Simulation summary

YPt$_2$B$_2$C [I4/mmm] | r2SCAN | u$_{rms}$ of C along c at 298 K: 0.073 Å | root mean square atomic displacement (C, ⊥ c, 298 K): 0.091 Å
Ba$_4$ZrSe$_6$ [R$\bar{3}$c], temp. 300 K | r²SCAN+rVV10 | phonon thermal conductivity along the a axis: 1.1 W/m-K | lattice thermal conductivity κ$_l$ in the b direction: 1.1 W/m-K | κ$_L$ along c: 1.5 W/m-K
Zr$_3$Cu$_2$Zn [Fd$\bar{3}$m] | r2SCAN | free-carrier plasma frequency: 2.4 eV | square root of the mean-square Fermi velocity: 0.21 ×10⁶ m/s | ħω_ln: 10 meV | ħω̄_2: 13 meV | λ⟨ω²⟩: 170 meV² | energy below which phonons contribute 50% of the EPC constant λ: 10 meV
KSnAs [P6$_3$mc], temp. 300 K | r²SCAN+rVV10 | cutoff frequency for 50% of the phonon heat transport: 44 cm-1 | cutoff frequency for 90% of the phonon heat transport: 81 cm-1